Calculated properties

Formula & Space group & Case & Method & Result \\
\hline
Ga3Al2P3Sb2 & R3m & (11-20) surface, 8.1 Å film & DFT-PBEsol & surface energy γ 0.6 J/m2 \\
Nb3CoRh2 & C2/m & - & MACE-MPA-0 (machine-learned potential) & highest phonon frequency at q = 0 for the cell used in the calculation 218.0 cm^-1; ΔE$_{mix}$ vs. P2/m NbRh and P2/m NbCo 19.34 meV/atom \\
InCuTiMg & P4mm & (110) face, 6.4 Å slab & DFT-r2SCAN & DOS near E$_{F}$ (about ±0.2 eV) 0.919 states/eV per atom \\
RuNi4Al5 & P4/m & - & DFT-r2SCAN & DOS near E$_{F}$ (about ±0.4 eV) 0.442 states/eV per atom \\